With PBE, we obtain for Te on the As site (TeAs) (site 4 of 4) in ordered In$_{0.4}$Al$_{0.6}$As$_{0.8}$Sb$_{0.2}$ (Cm) (1-in-12 replacement) (remark: doubtful) an energy of substitution of 0.73 eV.
Calculations on Na on the Ba site (NaBa) in Ba$_2$TiMnO$_6$ (Fm$\bar{3}$m) (1-in-8 replacement) with PBEsol (remark: not the ground state; doubtful) yield an energy of substitution of 4.21 eV.
With PBEsol, we obtain for In on a lattice site (InAu) in hcp Au (1-in-36 replacement) an energy of substitution of -0.97 eV.
Calculations on I on the S site (IS) in CdBe$_3$SSe$_3$ (R3m) (1-in-4 replacement) with PBEsol yield an energy of substitution of 2.81 eV.
Calculations on Tl substituting for Pb in SrPbNb2O6 (Fm-3m) (1 in 4) with PBEsol (remark: doubtful: a reported test of magnetic order or of stability may not show what is said of it) yield an energy of substitution of -1.06 eV.
With r2SCAN, we obtain for Sn substituting for Al in InAlPAs (Pmm2) (1 in 8) an energy of substitution of 2.15 eV.
Calculations on Ag on the Zn site (AgZn) (site 5 of 5) in MgZn$_5$O$_6$ (Cm) (1-in-15 replacement) with revPBE+D3(BJ) (remark: doubtful: it includes the strain energy of another functional's geometry) yield an energy of substitution of 4.11 eV.
With r2SCAN, we obtain for Sn on the Ge site (SnGe) in GeSb$_2$Te$_4$ (R$\bar{3}$m) (1-in-4 replacement) an energy of substitution of -0.55 eV.
Calculations on S on the Se site (SSe) (3-fold site) in Mo$_6$InSe$_8$ Chevrel phase (1-in-16 replacement) with PBEsol yield an energy of substitution of -0.54 eV.
Calculations on Cu on the Zn site (CuZn) in hexagonal ZnIn$_2$S$_4$ (P6$_3$mc) (1-in-6 replacement) with PBE+D3(BJ) yield an energy of substitution of 1.79 eV.
Calculations on Al on the Sn site (AlSn) in a sheet of SnMgTiTe$_4$ (1-in-4 replacement) with MACE-MPA-0 (machine-learned potential) yield an energy of substitution of 0.28 eV.
With SevenNet-0 (machine-learned potential), we obtain for P on the O site (PO) (next to 2 Zr) in ordered BaHf$_{0.5}$Zr$_{0.5}$O$_3$ (P4/mmm) (1-in-18 replacement) an energy of substitution of 6.69 eV.
With PBE+D3, we obtain for Sb on the Sn site (SbSn) (site 1 of 2) in ordered Sn$_{0.5}$Ge$_{0.25}$Si$_{0.25}$O$_2$ (Imm2) (1-in-8 replacement) (remark: doubtful: it includes the strain energy of another functional's geometry) an energy of substitution of 1.60 eV.
Calculations on S on the N site (SN) (next to 3 Ge and 1 Zn) in ZnGeN$_2$ (R3m) (1-in-14 replacement) with LDA (remark: doubtful: it includes the strain energy of another functional's geometry) yield an energy of substitution of 1.57 eV.
Calculations on Zr on the In site (ZrIn) in CuInSSe (P3m1) (1-in-9 replacement) with PBE yield an energy of substitution of -1.15 eV.
With PBE, we obtain for F on the O site (FO) in ordered Mg$_{0.5}$Zn$_{0.5}$O (R$\bar{3}$m) (1-in-14 replacement) an energy of substitution of 0.87 eV.